Calculated properties

We ran GGA-PBEsol on the (111) twin boundary in MnP-type NiSi with interstitial F (areal solute density 1/1.14 nm⁻²) (remark: not checked against measurements; the cut leaves faces that lie above the crystal's plain ones) and found that its change in ideal work of separation per segregant atom, Rice-Wang thermodynamic model, segregant at its most favourable site on either fracture surface (negative if embrittling) is -3.79 eV.
We ran scalar-relativistic Hartree-Fock on a single gas-phase pair of neutral Co and Ba atoms (lowest state found, referenced to the free atoms) (remark: not checked against measurements) and found that its interaction potential at an internuclear distance of 0.7 Å is 698.6 eV, its interaction potential at an internuclear distance of 0.8 Å is 419.6 eV, its interaction potential at an internuclear distance of 0.9 Å is 252.6 eV, its interaction potential at an internuclear distance of 1 Å is 154.3 eV, its interaction potential at an internuclear distance of 1.1 Å is 96.55 eV and its interaction potential at an internuclear distance of 1.2 Å is 62.08 eV.
We ran optB88-vdW//rev-vdW-DF2 on the elementary step cyclo[C(CHC)CH(O)CHCCHCH]* → cyclo[C(CHC)CH(O)CHCCCH]* + H* on the Ru(10$\bar{1}$1) surface (remark: the same calculation in rev-vdW-DF2 missed its lab check) and found that its E$_a$ from the adsorbed reactant is 0.75 eV.
We ran r2SCAN+rVV10 on tricarbonyl(2,3-dimethylbutadiene)ruthenium adsorbed on methylated amorphous SiO$_2$ with 2.8 Si-CH$_3$/nm² and 1.4 OH/nm² (model of SiOCH) (supercell area of 1.45 nm²) (remark: not checked against measurements; one patch of a glass that a learned potential made; the slab may have a lower form) and found that its energy of molecular adsorption, with negative values meaning bound is -0.69 eV.
When an O vacancy near the interface of amorphous Al2O3 on amorphous SiO2 (4.5 Å into the amorphous SiO2 from interface 2, at a site bonded to 2 Si) is calculated with HSE (remark: one site in one model; a metastable level; this method missed its lab check; includes rebonding), the ΔQ between the relaxed geometries of charge states +1 and 0 is 12.8 amu^½ Å.
We ran ωB97M-V without VV10//ωB97X-D3(BJ) on gaseous SnH2(OH)2 (name: dihydridodihydroxotin) (remark: not checked against measurements) and found that its mean electronic polarisability at zero frequency is 7.06 Å^3.
We ran RPBE//r2SCAN+rVV10 on the reaction N-HfCl(NH2)2* + NH3 → N-Hf(NH2)3* + HCl (co-reactant's ligand exchange; following N-H* + HfCl4 → N-HfCl3* + HCl and then N-HfCl3* + NH3 → N-HfCl2(NH2)* + HCl and then N-HfCl2(NH2)* + NH3 → N-HfCl(NH2)2* + HCl; the grafted Hf is bonded to one N and three NH2 of the surface) on β-Si$_3$N$_4$(0001) with mixed NH$_2$ (6.0 per nm²) and NH (6.0 per nm²) termination (surface supercell of 1.50 nm²) (remark: r2SCAN+rVV10 missed its lab check on barriers) and found that its forward reaction barrier from the adsorbed state is 1.04 eV, its E$_{TS}$ relative to separated reactants is 0.86 eV, its E$_b$,rev from an intermediate state is 0.93 eV and its overall energy barrier including desorption (largest rise from any state to a later one) is 1.69 eV.
When HfI4 adsorbed on a full inhibitor layer of aniline (bound by aniline → C6H6N* + ½ H2; 2.0 per nm²), less one molecule per cell, on W(110) (clean surface) (surface cell area 1.48 nm², p = 10 Pa) is calculated with transition-state theory on r2SCAN+rVV10 (remark: not checked against measurements; with estimated vibrations), the lg θ$_{eq}$ for molecular adsorption at 250 °C, with no reactions considered is 0.0.
When the dissociation of WSF$_4$ into WF$_4$ and S in the gas phase is calculated with r2SCAN-D4//ωB97X-D3(BJ) (remark: not checked against measurements), the bond strength (BDE, 0 K) is 5.33 eV.
We ran ωB97M-V//ωB97X-D3(BJ) on the gas-phase dissociation Bi(NMe2)2 → Bi(NMe2) + NMe2 (remark: not checked against measurements; a ground state's spin is unsure) and found that its bond strength (BDE, 0 K) is 1.44 eV.
When the reaction [C6H13S]* + MoO2Cl2 → Cl* + [C6H13S]MoO2Cl at a full inhibitor layer of hexanethiol (bound by HexSH + OH* → C6H13S* + H2O; 4.5 per nm²), less one molecule per cell, on amorphous Al2O3 with 7.2 OH per nm² (1.11 nm² cell, gas at 10 Pa) is calculated with transition-state theory on rev-vdW-DF2//r2SCAN+rVV10 (remark: not checked against measurements; from a constrained structure, not a true saddle; one patch of a glass that a learned potential made; the products lie above the transition state; the separated products may be too high; the slab has a lower form; the top may be a constrained point on the way into the layer; with estimated vibrations), the log10 of the site-normalised net rate (s⁻¹) at 250 °C, parallel reactions not considered is -3.6, the log10 of the site-normalised net rate (s⁻¹) at 400 °C, parallel reactions not considered is -2.9 and the log10 of the site-normalised net rate (s⁻¹) at 550 °C, parallel reactions not considered is -2.4.
We ran PBEsol (partly with r2SCAN force constants) + T-matrix and Boltzmann transport on an As$_\text{In}$ center in ZnInGaO$_4$ in No. 160 (direction-averaged, ordered cell, neutral charge state) (remark: the same calculation in r2SCAN missed its lab check; the real, disordered material conducts heat much less well) and found that its n$_{defect}$ for a 10% reduction in κ$_L$ at 300 K is 4.3e+19 cm⁻³.
We ran ωB97M-V/SMD//B3LYP-D4 on the reaction in which HF cleaves the B–O bond of the borosilicate glass model fragment B(OH)F-OSi(OH)$_3$ in an aqueous medium (3 additional explicit water molecules, 1 M etchant, associative mechanism) (remark: this method missed its lab check; the change with temperature is unreliable) and found that its effective activation Gibbs energy at 80 °C (maximum rise above the lowest preceding minimum, reactants and off-path minima included) is 45.2 kJ/mol and its log10 of the reaction rate per bond in 1/s from the Eyring equation at 80 °C with 1 M etchant is 6.2.
When a Ga atom (bonded to 4 O at 1.82 to 1.94 Å) in In-Ga-Zn oxide (amorphous, 1:2:1 metal atomic ratio) (defect-free, melt-quenched sample 3) is calculated with LAK on r2SCAN geometries (remark: such values missed their lab check; a learned potential made the glass), the gallium-71 quadrupolar coupling C_Q is 20.2 MHz.
We ran rev-vdW-DF2//r2SCAN+rVV10 on the reaction Al(CO)* + CO(g) → Al(CO)2* at the added Al atom (originally bonded to 5 F) on α-AlF$_3$ (01$\bar{1}$2) surface with one additional AlF$_3$ unit on it (cell area 1.92 nm²) (remark: not checked against measurements; a state may be metastable) and found that its ΔE$_{rxn}$ for the ligand-uptake step is -0.13 eV.
When Rh(CH3C(O)CC(CH3)O)(acac) adsorbed on Al/Rh-terminated RhAl(110) (acac: acetylacetonate) is calculated with rev-vdW-DF2 (remark: this method missed its lab check), the formation energy referenced to solid Rh and gas-phase CH$_4$, H$_2$O and H$_2$ is 9.36 eV.
We ran a collision-limit estimate on CCSD(T)//PBE0-D3(BJ) on the gas-phase reaction SiH3(vinyl) → SiH3 + vinyl (remark: not checked against measurements) and found that its upper-limit estimate of log10(k$_∞$ / s⁻¹) at T = 200 °C is -25.4, its upper-limit estimate of log10(k$_∞$ / s⁻¹) at T = 300 °C is -17.7 and its upper-limit estimate of log10(k$_∞$ / s⁻¹) at T = 400 °C is -12.3.
When an O atom (bonded to 2 In and 1 Ga at 1.82 to 2.29 Å) in In-Ga-Zn oxide (amorphous, 2:1:3 metal atomic ratio) (defect-free, melt-quenched sample 2) is calculated with r2SCAN with semicore states (remark: such values missed their lab check; a learned potential made the glass), the NQCC C_Q for ¹⁷O is 5.01 MHz.
We ran rev-vdW-DF2 on AsH$_3$ on the TiN(111) surface passivated by a complete layer of NH where the next N layer would be (non-dissociative adsorption, θ = 1.08 nm⁻²) (remark: not checked against measurements; an idealized termination) and found that its binding energy to the surface (negative if bound) is -0.20 eV.
We ran r2SCAN-D4//ωB97X-D3(BJ) on the gas-phase dissociative ionization e⁻ + SeEtF → SeF + C2H5⁺ + 2 e⁻ (remark: not checked against measurements) and found that its 0 K thermochemical threshold energy is 10.81 eV.
We ran HSE06 on r2SCAN geometries on an O atom (bonded to 1 In and 3 Zn; 3.49 Å from the defect) at interstitial H (charge -1; as a hydroxyl; nearest metals Zn at 2.3 Å, In at 2.4 Å, In at 2.7 Å, In at 2.8 Å and In at 3.0 Å) in In-Ga-Zn oxide (amorphous, 3:1:2 metal atomic ratio) (remark: such values missed their lab check; a learned potential made the glass; metals trap two of the electrons, and in HSE06 such forms are almost never as stable as charge +1; includes a lasting rearrangement of the glass) and found that its NQCC C_Q for ¹⁷O is -2.38 MHz.
We ran rev-vdW-DF2 on Ir(CH$_2$CHCH$_2$)(ads) → Ir(CH$_2$CCH$_2$)(ads) + H(ads) on the Ir(211) surface (remark: this method puts whole depositions too far uphill) and found that its energy of reaction with all species adsorbed separately is -0.18 eV.
We ran optB88-vdW//r2SCAN+rVV10 on MoCl5 adsorbed on a full inhibitor layer of aniline (bound by aniline + OH* → C6H6N* + H2O; 2.7 per nm²), less one molecule per cell, on a-TiO$_2$ with a surface OH coverage of 4.1 per nm² (supercell area of 1.46 nm²) (remark: not checked against measurements; one patch of a glass that a learned potential made) and found that its energy of molecular adsorption, with negative values meaning bound is -1.83 eV.
We ran HSE on a vacant N site close to the coherent, pseudomorphic Al$_{0.5}$Ga$_{0.5}$N/GaN(0001) interface (interface 1: Ga-polar GaN(0001) in contact with Al$_{0.5}$Ga$_{0.5}$N, site 1.0 Å into Al$_{0.5}$Ga$_{0.5}$N with 1 Al and 3 Ga neighbours) (remark: one site in one model; this method missed its lab check) and found that its U_eff = E(q+1) + E(q−1) − 2E(q) at q = +2 is -0.07 eV, its U_eff = E(q+1) + E(q−1) − 2E(q) at q = +1 is 2.72 eV and its U_eff = E(q+1) + E(q−1) − 2E(q) at q = 0 is 0.15 eV.